Nb6Co16Ge7 (Fm-3m): theory against experiment

Lattice constant a. Calculations give 11.38 Å with DFT (PBE). Experiment gives 11.495 Å (Mg6Cu16Si7 type) and 11.476 Å (G phase, Mg6Mn23 type).